Task: estimate the WC result for In5AlAs2P4 (space group Pmm2) (remark: doubtful: it includes the strain energy of another functional's geometry).
Answer: energy relative to the composition-weighted average of In5AlP6 and In5AlAs6 in their Pmm2 forms 2.281 meV atom⁻¹